Simulation summary

formula  symmetry  case  theory  remark  result
Al(iPr-amd)(C2H5) adsorbed on Al/Cu-terminated θ-CuAl2(101)  -  iPr-amd: N,N'-diisopropylacetamidinate  rev-vdW-DF2  -  total net Bader charge summed over the adsorbate atoms 0.35 e; ΔΦ$_{ads}$ at an area of 1.88 nm² per adsorbate -0.96 eV; maximum harmonic vibrational wavenumber of the adsorbate 3057 cm-1
rhodium aluminide  Pm$\bar{3}$m  Sn diffusion via vacancies, Al-substitutional, in a pair with V_Al, rich limits at Δμ$_{i}$ = 0 or zero vacancy formation energy, whichever is reached first, without other compounds  DFT-r2SCAN  this method missed its lab check; diffusion in real samples may be far faster  Q with thermal equilibrium vacancies (Rh-rich limit) 1.93 eV; Q with thermal equilibrium vacancies (Al-rich limit) 3.71 eV
scandium trialuminide  Pm$\bar{3}$m  Be diffusion via vacancies, occupying the Al lattice site, associated with a missing Al atom  optB86b-vdW on r2SCAN geometries  the same calculation in r2SCAN missed its lab check  activation energy of diffusion at a fixed vacancy concentration 1.05 eV
gas-phase dissociative electron attachment e⁻ + IrCp(CO)(NCMe) → IrCp(CO)⁻ + MeCN  -  NCMe: acetonitrile  r2SCAN-D4//ωB97X-D3(BJ)  not checked against measurements  thermochemical reaction threshold ΔE(0 K) 0.26 eV